DFT results

Formula & Symmetry & Case & Theory & Remark & Result \\
\hline
ZrScP2 & P4/mmm, #123 & antimony at the phosphorus position (Sb_P) (next to 2 Sc and 4 Zr), substitution level 1/16 & v2-sregTM & - & DOS within ~0.4 eV of EF 0.336 states/eV per atom \\
Te2Se & - & nanosheet & LDA & doubtful & VBM depth below vacuum 5.93 eV \\
HfZrRuRh & F-43m & (110) surface, 4.6 Å film & r²SCAN+rVV10+SOC & doubtful: it includes the strain energy of another functional's geometry & surface energy σ 2.07 J/m² \\
Sc5As4Se & I4/m & (110) surface, 6.0 Å film & BEEF-vdW & doubtful: it includes the strain energy of another functional's geometry & surface energy σ 1.15 J/m² \\